| Compound | Space group | System | Method | Result |
|---|---|---|---|---|
| PdGa6 | Cmcm | - | r²SCAN | unscreened free-carrier plasma energy ħω_p 5.95 eV; lowest bare plasma energy over all polarisations 4.89 eV; energy of the lowest plasmon mode 14.31 eV; Q_LSP (−ε′/ε″) at 633 nm 0.80; solar absorptance of an opaque sample 23 %; visible transmittance T_vis at a film thickness of 10 nm 12 % |
| NaScB14 | Imma | - | r2SCAN with spin–orbit coupling | spin splitting of the valence band 0.00 meV; valence-band linear Rashba/Dresselhaus spin-splitting coefficient 0.00 eV Å; CB spin splitting 0.00 meV; conduction-band spin-splitting coefficient α 0.00 eV Å |
| LaV2Ge2 | I4/mmm, #139 | - | r2SCAN with spin–orbit coupling | magneto-crystalline anisotropy energy density K_MCA 0.20 MJ/m³; MCA energy 0.060 meV per magnetic atom |
| Rb3BiPu2O9 | P3m1, #156 | - | r²SCAN | net magnetization 0.095 T |
| RbPa2SbS8 | Cm | - | r2SCAN+rVV10 | energy separation ΔE to the next valence band 0.60 eV |
| K2Rh3S4 | Fmmm | - | r²SCAN | V/N 22.5 A^3/atom |
| Y2CuIn3 | Cm | - | r²SCAN | net magnetization 0.047 T; degree of spin polarisation at the Fermi energy 18 % |
| C15H8F5NO3 | P2_1, #4 | - | r2SCAN+rVV10 | electron effective mass along b 3.3 m_e |
| Sr5In2Bi6 | Pbam | - | r2SCAN+rVV10 | NN In–Bi separation 2.94 Å; NN Bi–Bi separation 3.04 Å; NN Sr–Bi separation 3.35 Å |
| Pa2Se4I | Ima2, #46 | - | r2SCAN+rVV10 | total spin magnetic moment with spin-orbit coupling 0.85 μB per formula unit |
| V2Ru3Pt | I4_1/amd, #141 | - | r²SCAN | reflectance trough wavelength 520 nm; reflectivity at the bottom of the spectral dip 65 % |
| CsRb3Cd2Pb2 | Pm, #6 | - | r²SCAN | electron effective mass 0.47 m_e |
| TlCaAcCl6 | P-31c, #163 | - | r2SCAN+rVV10 | mean atoms-in-molecules (AIM) charge on Tl 0.79 e; mean atoms-in-molecules (AIM) charge on Ca 1.60 e; mean atoms-in-molecules (AIM) charge on Ac 2.27 e; mean atoms-in-molecules (AIM) charge on Cl -0.78 e |
| Sc5Ir2 | C2/c, #15 | - | r²SCAN | imaginary part of the interband dielectric function at 3 eV 13; imaginary part of the interband dielectric function at 5 eV 9.4 |
| SrCa2 | Pmmn, #59 | - | r²SCAN | ⟨V_Bader⟩(Sr) 41.3 Å3; ⟨V_Bader⟩(Ca) 50.0 Å3 |
| Rb3HCl2 | P-3m1, #164 | - | r2SCAN+rVV10 shifted to the HSE06 gap | long-wavelength limit of the optical refractive index n∞ 1.56; high-frequency dielectric constant ε∞ 2.45; refractive index at 589 nm 1.59; static electronic birefringence 0.002; Δn at 589 nm 0.002; reciprocal dispersive power 33 |
| CsRbGeF6 | P312, #149 | - | r²SCAN | V/N 21.9 A^3/atom |
| SrZnSbI | R-3m, #166 | Sb-121 Mossbauer data | r2SCAN+rVV10 | isomer shift (IS) at the Sb site relative to InSb 1.36 mm/s; Sb quadrupole coupling constant 3.38 mm/s; Vzz(Sb) -7.70 ×10²¹ V/m²; (Vxx − Vyy)/Vzz at the Sb site 0.00 |
| Ba2IrAgC | P4/mmm | - | r²SCAN | volume-normalised absorption cross-section of a small spherical particle in water over 400–700 nm 27 μm²/μm³; volume-normalised absorption cross-section of a small spherical particle in water over 700–1350 nm 5.8 μm²/μm³ |
| rhodplumsite (Rh3Pb2S2) | - | - | r²SCAN | volume-normalised absorption cross-section of a small spherical particle in water over 400–700 nm 14 μm²/μm³; volume-normalised absorption cross-section of a small spherical particle in water over 700–1350 nm 5.0 μm²/μm³ |
| Pt5AlGe | P4/mmm, #123 | - | r²SCAN | V/N 15.5 A^3/atom |
| HgBeSe2 | P-4m2, #115 | - | r2SCAN with spin–orbit coupling | spin splitting of the valence band 0.00 meV; valence-band linear Rashba/Dresselhaus spin-splitting coefficient 0.08 eV Å; CB spin splitting 0.00 meV; conduction-band spin-splitting coefficient α 0.25 eV Å |
| TlBa2CuHgO5 | I4mm, #107 | - | r2SCAN+U | plasma energy 1.90 eV; square root of the mean-square Fermi velocity 3.92 ×10⁵ m/s; λ × ρ0 58.7 ×10⁻¹⁶ Ω m²; smallest principal plasma frequency 0.04 eV; ħω_p (max) 2.32 eV; product of resistivity and electron mean free path along the most favourable axis 39.1 ×10⁻¹⁶ Ω m² |
| V3Mo3Si2 | Pmm2, #25 | - | r²SCAN | unscreened free-carrier plasma energy ħω_p 3.35 eV; lowest bare plasma energy over all polarisations 2.84 eV; energy of the lowest plasmon mode 21.81 eV; solar absorptance of an opaque sample 38 %; visible transmittance T_vis at a film thickness of 10 nm 12 %; width of the hyperbolic frequency range 0.00 eV |